Calculations on a substitutional Zr impurity at the Hf site in HfN₂Ta [P-3m1] (sublattice concentration 1/9) with SOGGA yield a substitution energy of 0.00 eV.